Simulation summary

formula; space group; system; functional; result; experimental value
hexagonal YGe₂; No. 191; -; DFT (PBE); heat of formation -0.50 eV per atom; -
NaCo2O3(OH); P21/m; -; DFT (r2SCAN); net magnetization 0.00 μB/atom; -
LiMn2TaO6; P312; -; DFT (r2SCAN); calculated smallest direct gap 1.27 eV; -
monoclinic CoNiY₂O₆; No. 14; -; r²SCAN+U; "maximum atomic magnetic moment μ_max 1.56 Bohr magnetons; saturation magnetisation μ_0M_s 0.33 T; min(E_non-FM) − EFM 18 meV per magnetic atom"; -
trigonal Hg₃Tl₂S₄; No. 156; -; DFT (PBEsol); net magnetization 0.00 μB/atom; -
hexagonal Ni₅Ca; No. 191; -; DFT (r2SCAN); "density ρ 6.91 g/cc; formation energy ΔEcp relative to the most competing phases 1 meV atom⁻¹; E_coh 4.29 eV per atom; density of states at the Fermi level 0.87 per eV per atom"; density 6.5 g/cm³
tetragonal Au₂Mn; No. 139; -; DFT (r2SCAN); "density ρ 14.84 g/cc; formation energy ΔEcp relative to the most competing phases -12 meV atom⁻¹; E_coh 3.66 eV per atom; density of states at the Fermi level 0.32 per eV per atom"; density 15.33 g/cm³ (body-centred tetragonal, powder, Debye-Scherrer X-ray diffraction)
tetragonal AlNiSi; No. 139; spin-restricted; DFT (r2SCAN); heat of formation -0.42 eV per atom; -
orthorhombic ZnTi₂B₂; No. 65; -; DFT (PBE); bulk elastic modulus 166 GPa; -
orthorhombic AuHgSI; No. 57; -; r²SCAN+rVV10; mean atomic volume 30.6 A^3/atom; -
α-UOF₄; -; -; DFT (r2SCAN); calculated bandgap 2.87 eV; -
orthorhombic OsDyB₂; No. 62; -; DFT (PBE); bulk elastic modulus 209 GPa; -